First-principles data

Calculations on the (112̄0) face of Ca₃WO₆ (space group R3) (against: GaN) with band alignment in G0W0 (on r²SCAN's bands) (remark: about 0.4 eV more on a face of like energy) yield a ΔEc relative to GaN (G0W0) of 1.30 eV.